{"compound": "IrAs3(110) (Im-3) covered by Zr(0001) (P63/mmc)", "method": "r2SCAN+rVV10 with HSE06 band edges", "remark": "this method failed a lab check: a barrier's change between two metals on one substrate", "Schottky barrier to the conduction band [eV]": 0.875, "Schottky barrier to the valence band [eV]": -0.146}
{"compound": "a-HfO1.71N0.19/GaN interface", "method": "r2SCAN with hybrid band edges", "remark": "a learned potential made the glass; this method failed a lab check: barrier for electrons", "conduction band discontinuity (HfO1.71N0.19 minus GaN) [eV]": 1.68}
{"compound": "ZrGeO4(001) (I41/a) covered by Mo5Si3(100) (I4/mcm)", "method": "r2SCAN+rVV10 with HSE06 band edges", "remark": "this method failed a lab check: a barrier's change between two metals on one substrate", "Schottky barrier to the conduction band [eV]": 1.28, "Schottky barrier to the valence band [eV]": 4.54}
{"compound": "Ir in contact with InAlAs2(110)", "method": "r2SCAN with HSE06 band edges", "remark": "this method failed a lab check: a barrier's change between two contacts on one III–V crystal; this method failed a lab check: a barrier's change between two nitrides or other such compounds on Si or Ge", "Schottky barrier to the conduction band [eV]": 0.409, "Schottky barrier to the valence band [eV]": 0.951}
{"compound": "BaAgSb(10-12) (P63/mmc) covered by Nb2Se(100) (C2/m)", "method": "r2SCAN+rVV10 with HSE06 band edges", "remark": "this method failed a lab check: a barrier's change between two metals on one substrate", "Schottky barrier to the conduction band [eV]": 0.452, "Schottky barrier to the valence band [eV]": -0.0968}
{"compound": "YAlO3(001) (Pnma) covered by MnIr(112) (P4/mmm)", "method": "r2SCAN+rVV10 with HSE06 band edges", "remark": "this method failed a lab check: a barrier's change between two metals on one substrate", "Schottky barrier to the conduction band [eV]": 4.08, "Schottky barrier to the valence band [eV]": 3.28}
{"compound": "AgAlTe2(103) (I-42d) covered by CoAl(110) (Pm-3m), lattice match 4", "method": "r2SCAN+rVV10 with HSE06 band edges", "remark": "this method failed a lab check: a barrier's change between two metals on one substrate", "Schottky barrier to the conduction band [eV]": 1.19, "Schottky barrier to the valence band [eV]": 0.774}
{"compound": "1L-ZrSe2 supported on Au(111)", "method": "r2SCAN+rVV10 with HSE06 band edges", "remark": "this method failed a lab check: a barrier's change between two contacts, against spectra", "Schottky barrier to the conduction band [eV]": 0.255, "Schottky barrier to the valence band [eV]": 0.787}
{"compound": "P63/mmc Hf(0001) on P-31m SrSb2O6(11-20)", "method": "r2SCAN+rVV10 with HSE06 band edges", "remark": "this method failed a lab check: a barrier's change between two metals on one substrate", "Schottky barrier to the conduction band [eV]": 0.462, "Schottky barrier to the valence band [eV]": 4.39}
{"compound": "BaGe in contact with Ge(111)", "method": "r2SCAN with HSE06 band edges", "Schottky barrier to the conduction band [eV]": 0.679, "Schottky barrier to the valence band [eV]": -0.0261}
{"compound": "Ag3PSe4(010) (Pmn21) covered by Ag(111) (Fm-3m)", "method": "r2SCAN+rVV10 with HSE06 band edges", "remark": "this method failed a lab check: a barrier's change between two metals on one substrate", "Schottky barrier to the conduction band [eV]": 0.301, "Schottky barrier to the valence band [eV]": 1.03}
{"compound": "Fm-3m Pd(111) on Ibam Ba2ZnSb2(010)", "method": "r2SCAN+rVV10 with HSE06 band edges", "remark": "this method failed a lab check: a barrier's change between two metals on one substrate", "Schottky barrier to the conduction band [eV]": 0.328, "Schottky barrier to the valence band [eV]": 0.287}